Computed values

Sr$_5$P$_3$ (P6$_3$/mcm) by r2SCAN+rVV10 -> mean Bader atomic volume of strontium 21.5 Å³, mean Bader atomic volume of phosphorus 40.3 Å³
SrCa$_2$SbO$_6$ (P1) by r2SCAN -> electron effective mass in a direction tilted 20 degrees from the c axis 20 m0
Na$_3$TlO$_2$ (Pnma) by r2SCAN -> b-axis electron effective mass 0.62 m0, effective electron mass in the c direction 0.66 m0, electron effective mass along [100] 1.1 m0
ternary skutterudite Rh2Ge3Se3 (R-3) by r2SCAN -> mean Bader atomic volume of rhodium 17.9 Å³, mean Bader atomic volume of germanium 17.1 Å³, mean Bader atomic volume of selenium 23.4 Å³